crystal, space group, system, theory, formation energy [eV]
anti-CdI2-type Ti2O, P-3m1, "neutral Ti vacancy, Ti-rich", r2SCAN, 2.9
PbTe2, Pa-3, "neutral Pb vacancy, Pb-rich", r2SCAN+rVV10, 0.5
A15 GaNb3, Pm-3n, "neutral V_Nb, Nb-rich", r2SCAN, 1.8
FeSbO2F2, C2/c, "neutral V_O, O-rich", r2SCAN+U, 3.7
Re3Cs3S4I4, Fm-3m, "neutral V_I, site 24e at 0.29 0 0, I-rich", r2SCAN+rVV10, 2.4
V2MgO4, I41/a, "neutral v_V, V-rich", r2SCAN+U, 4.0
ZrTe, P-6m2, "neutral Te vacancy, Te-rich", r2SCAN, 4.5
arsenopyrite-type RuSbTe, P21/c, "neutral Te vacancy, Te-rich", r2SCAN, 3.9
Ba3NiIr2O9, P63/mmc, "neutral Ba vacancy, site 2b at 0 0 0.25, Ba-rich", r2SCAN+U, 7.2
RuO2, Pa-3, "neutral Ru vacancy, Ru-rich", r2SCAN, 4.3
Cu2Ag2O3, I41/amd, "neutral V_Ag, Ag-rich", r2SCAN, 0.6
brannerite-type V2MgO6, -, "neutral v_V, V-rich", r2SCAN, 11.8
Ni4La3Ge4, Immm, "neutral V_Ge, site 4j at 0.5 0 0.2, Ge-rich", r2SCAN, 2.6
stannite HgCu2GeS4, I-42m, "neutral V_S, S-rich", r2SCAN, 1.6
Ag3PO4, P-43n, "neutral V_O, O-rich", r2SCAN, 3.3
SiAs4Se8, F-43m, "neutral V_Si, Si-rich", r2SCAN+rVV10, 2.1
carlfriesite (CaTe3O8), -, "neutral V_O, site 8f at 0.1 0.24 0.12, O-rich", r2SCAN, 2.0
Sc3MgO, Pm-3m, "neutral Mg vacancy, Mg-rich", r2SCAN, 3.0
Bi12GeO20, I23, "neutral O vacancy, site 24f at 0.01 0.37 0.25, O-rich", r2SCAN, 3.3
CrScSr3O6, R-3c, "neutral V_Sc, Sc-rich", r2SCAN+U, 9.2
wurtzite-stannite HgCu2SiSe4, -, "neutral V_Cu, Cu-rich", r2SCAN, 0.1
Ag2CaBa2, P4/mbm, "neutral V_Ag, Ag-rich", r2SCAN, 0.7
C6O10N10F2, P21/c, "neutral V_F, F-rich", r2SCAN+rVV10, 3.8
BaSe2, C2/c, "neutral V_Ba, Ba-rich", r2SCAN+rVV10, 6.7